{"compound": "La8P3Se4F", "space_group": "R-3m", "method": "r2SCAN+rVV10", "imaginary part of the interband dielectric function at 3 eV": 5.0, "imaginary part of the interband dielectric function at 5 eV": 7.1}
{"compound": "Ca3MnO4", "space_group": "Pmmm", "method": "r2SCAN+U", "computed hydrostatic deformation potential of the lowest direct gap (dE/d ln V) [eV]": 3.56, "logarithmic volume derivative of the magnetic moment": 0.09, "bulk modulus (K) [GPa]": 126}
{"compound": "Ba5Al5Ge", "space_group": "P-6m2", "method": "DFT-r2SCAN", "interband ε2 averaged over 800–2500 nm": 23}
{"compound": "CoPtSnO6", "space_group": "P4_2nm", "method": "r2SCAN+U", "G-modulus [GPa]": 87.4, "Young modulus [GPa]": 231, "lateral contraction ratio ν": 0.32, "volumetric mass density [g/cm^3]": 7.84, "bulk modulus (K) [GPa]": 216, "AU": 1.9}
{"compound": "YTiNbO6", "space_group": "P-31c", "method": "DFT-r2SCAN", "principal component of the electric field gradient at the niobium site [×10²¹ V/m²]": 4.03, "asymmetry parameter η of the Nb EFG tensor": 0.00, "Nb quadrupolar coupling constant CQ (absolute value) [MHz]": 31.2, "highest Nb NQR frequency [MHz]": 5.20, "principal component of the electric field gradient at the oxygen site [×10²¹ V/m²]": 1.39, "asymmetry parameter η of the O EFG tensor": 0.65}
{"compound": "CrCl2", "space_group": "Pnnm", "method": "r2SCAN+U", "average spin moment ms per Cr site including the moments it induces [μ_B]": 4}
{"compound": "Ba2Ag3In4Sn", "space_group": "P-4m2", "system": "119Sn Mössbauer spectrum", "method": "DFT-r2SCAN", "isomeric shift of Sn referred to CaSnO3 or SnO2 [mm/s]": 2.14, "quadrupole splitting ΔEQ of Sn [mm/s]": 0.83, "principal component of the electric field gradient at the tin site [×10²¹ V/m²]": -9.98, "asymmetry parameter η of the Sn EFG tensor": 0.00}
{"compound": "Mn6Ni16Si7", "space_group": "Fm-3m", "method": "DFT-r2SCAN", "L* value": 79, "a*": 0.00, "color parameter b*": 3, "C*ab": 3}
{"compound": "Sr2InTaO6", "space_group": "Fm-3m", "method": "r2SCAN shifted to the HSE06 gap", "RI (long-wavelength limit)": 1.96, "optical dielectric constant": 3.82, "refractive index at a wavelength of 589 nm": 1.99, "νd": 40, "E_onset (direct absorption, α = 1/μm) [eV]": 6.07, "computed onset–gap separation (E_onset − E_gap) [eV]": 0.11}
{"compound": "SrNi3As2", "space_group": "C2/m", "method": "DFT-r2SCAN", "computed energy gap [eV]": 0.00}
{"compound": "As5Te7I", "space_group": "Cm", "method": "r2SCAN+rVV10", "compression modulus [GPa]": 22}
{"compound": "Ca3Ce2ThP6", "space_group": "C2/m", "method": "DFT-r2SCAN", "r2SCAN gap without SOC [eV]": 0.84}
{"compound": "Rb2FeSe3", "space_group": "Cmcm", "method": "r2SCAN+rVV10", "net magnetization [μB/atom]": 0.00}
{"compound": "Pd5AgAl6", "space_group": "P2/m", "method": "DFT-r2SCAN", "closest Pd–Al contact distance [Å]": 2.62, "closest Ag–Al contact distance [Å]": 2.69}
{"compound": "Zr4GaSn", "space_group": "P4/mcc", "method": "DFT-r2SCAN", "L* value": 76, "a*": -1, "color parameter b*": 2, "C*ab": 3}
{"compound": "SrCaPdAl", "space_group": "R3m", "method": "r2SCAN+rVV10", "unscreened Drude plasma energy [eV]": 4.44, "smallest eigenvalue of the unscreened plasma frequency tensor [eV]": 3.81, "lowest volume plasmon energy Ep [eV]": 8.63, "Q_LSP (−ε′/ε″) at 633 nm": 1.8, "solar energy absorption of an opaque layer [%]": 29, "visible light transmittance of a 10 nm film [%]": 61}
{"compound": "CuAu3Ga2", "space_group": "Pmmn", "method": "DFT-r2SCAN", "imaginary part of the interband dielectric function at 0.5 eV": 95, "imaginary part of the interband dielectric function at 0.75 eV": 84, "imaginary part of the interband dielectric function at 1 eV": 47, "imaginary part of the interband dielectric function at 1.25 eV": 34, "imaginary part of the interband dielectric function at 1.5 eV": 30, "imaginary part of the interband dielectric function at 2 eV": 18}
{"compound": "CaGaGe3", "space_group": "P21/m", "method": "DFT-r2SCAN", "real part of the dielectric function at 633 nm": 13, "imaginary part of the relative permittivity at 633 nm": 19}
{"compound": "LaInIrO6", "space_group": "P-31c", "method": "DFT-r2SCAN", "Curie–Weiss temperature [K]": -239}
{"compound": "Sr2ZnSbO6", "space_group": "P21/c", "method": "DFT-r2SCAN", "intraband plasma frequency [eV]": 1.85, "RMS Fermi velocity [×10⁵ m/s]": 1.77, "resistivity–mean free path product (ρλ) [×10⁻¹⁶ Ω m²]": 27.2, "smallest intraband plasma frequency [eV]": 1.79, "ωp,max [eV]": 1.92, "ρ × λ (best axis) [×10⁻¹⁶ Ω m²]": 26.4}
{"compound": "Ba2PdPaS5", "space_group": "Cmc21", "method": "r2SCAN+rVV10", "E_form [eV per atom]": -1.85}
{"compound": "Rb2Mg5Pb3", "space_group": "I4/mmm", "method": "DFT-r2SCAN", "L* value": 80, "a*": -3, "color parameter b*": 0.00, "C*ab": 3}
{"compound": "MnSnWO6", "space_group": "P-31c", "system": "119Sn Mössbauer spectrum", "method": "DFT-r2SCAN", "isomeric shift of Sn referred to CaSnO3 or SnO2 [mm/s]": 0.12, "quadrupole splitting ΔEQ of Sn [mm/s]": -0.34, "principal component of the electric field gradient at the tin site [×10²¹ V/m²]": 4.13, "asymmetry parameter η of the Sn EFG tensor": 0.00}
{"compound": "Zr4WZn3", "space_group": "P4/mmm", "method": "DFT-r2SCAN", "closest Zr–W contact distance [Å]": 2.87, "closest Zr–Zn contact distance [Å]": 2.89}
{"compound": "Sc2MnSi3", "space_group": "P63/mmc", "method": "DFT-r2SCAN", "unscreened Drude plasma energy [eV]": 2.78, "smallest eigenvalue of the unscreened plasma frequency tensor [eV]": 2.62, "lowest volume plasmon energy Ep [eV]": 18.14, "solar energy absorption of an opaque layer [%]": 46, "visible light transmittance of a 10 nm film [%]": 22, "width of the hyperbolic region [eV]": 0.00}
{"compound": "Sc2PdSi3", "space_group": "Fmmm", "method": "DFT-r2SCAN", "ratio of absorption cross-section to particle volume for a small sphere suspended in water at wavelengths of 400 to 700 nm [μm²/μm³]": 13, "ratio of absorption cross-section to particle volume for a small sphere suspended in water at wavelengths of 700 to 1350 nm [μm²/μm³]": 5.7}
{"compound": "Y5Co2Ge", "space_group": "I4/mcm", "method": "DFT-r2SCAN", "avg. Bader charge (Y) [e]": 1.30, "avg. Bader charge (Co) [e]": -2.02, "avg. Bader charge (Ge) [e]": -2.48}
{"compound": "C17H19ClN2O", "space_group": "P-1", "method": "r2SCAN+rVV10", "mh* (13° from b*) [m0]": 17, "hole effective mass mh* at 21° from the (100) normal [m0]": 38}
{"compound": "TiNbNi6", "space_group": "P-6m2", "method": "DFT-r2SCAN", "Ti 3d projected DOS at the Fermi level (states/eV per Ti atom)": 0.54, "Nb 4d projected DOS at the Fermi level (states/eV per Nb atom)": 0.73, "Ni 3d projected DOS at the Fermi level (states/eV per Ni atom)": 0.39}
{"compound": "Ga7Al5", "space_group": "C2/m", "method": "DFT-r2SCAN", "imaginary part of the interband dielectric function at 3 eV": 3.6, "imaginary part of the interband dielectric function at 5 eV": 0.73}
{"compound": "CoCuSb", "space_group": "P4/nmm", "method": "DFT-r2SCAN", "real part of the dielectric function at 633 nm": 2.9, "imaginary part of the relative permittivity at 633 nm": 15}
{"compound": "Na2Mn2TiS6", "space_group": "C2/m", "method": "r2SCAN shifted to the HSE06 gap", "RI (long-wavelength limit)": 2.96, "optical dielectric constant": 8.76, "refractive index at a wavelength of 589 nm": 3.01, "long-wavelength refractive-index anisotropy": 0.943, "birefringence at 589 nm": 1.320, "E_onset (direct absorption, α = 1/μm) [eV]": 1.48}